With MACE-MPA-0 (machine-learned potential), we obtain for MnFeCo6B4 (Amm2) a K0 of 207 GPa.
Calculations on Pt₄NbV₃ (I4/mmm) (in the Co₄NbV₃ lattice) with r²SCAN yield an average nearest-neighbor distance of 2.549 angstrom and an average nearest-neighbor distance at the 12-coordinate Pt site of 2.575 angstrom.
With HSE, we obtain for MoRu₃ (Pmm2) an electronic density of states near the Fermi level (within about 0.2 eV) of 0.715 states/eV per atom and an average vF of 5.524 10⁵ m/s.
Calculations on RbGaAsH (P3m1) with GGA-PBEsol yield a computed Eg of 0.93 eV.
Calculations on Sc₆TaNbO₂ (Fm3̄m) with GGA-PBEsol yield a volume per atom of 16.7 Å³/atom.
Calculations on SnCu (R3̄m) with PET-OMat-S (machine-learned potential) yield an energy difference ΔE with respect to the P63/mmc phase of 146.8 meV atom⁻¹.
Calculations on Ti₂Ni₂GeSi (R3m) with WC yield an E_f of -0.76 eV atom⁻¹.
With LDA (VWN), we obtain for Ti₅Mo (Cmmm) a computed Eg of 0.00 eV.
With HSE, we obtain for SrIrAl₄Si₂ (P4/mmm) (remark: without LO-TO splitting) a top zone-centre optical mode of 440 cm^-1.
Calculations on rhombohedral Al₄C₃ (+1.2% uniaxial strain parallel to [112̄0]) with GGA-PBEsol yield an elastic strain energy of 1.399 meV atom⁻¹ and a uniaxial tensile stress (negative in compression) of 3.260 GPa.
Calculations on Fr₂Li₂Hg₂TeSe₃ (C2) with vdW-DF-cx yield a conduction-band effective mass of 0.11 m0.
Calculations on Au2Cu2In (C2/m) with rMS-RPBEl yield a volume per atom of 15.7 Å³/atom.
With GGA-PBEsol, we obtain for HgCdSSe (Pmm2) an E_f of -0.38 eV atom⁻¹.
Calculations on ordered Ba₀.₅Sr₀.₅F₂ (P4/nmm) (superlattice with 2/2 periodicity) with GGA-PBEsol yield an E_f of -3.93 eV atom⁻¹.
With PET-OMAD-S (machine-learned potential), we obtain for GaPS2Se2 (P1) a volume per atom of 23.8 Å³/atom.
Calculations on NbNiAl (F4̄3m) with LDA yield a volume per atom of 15.2 Å³/atom.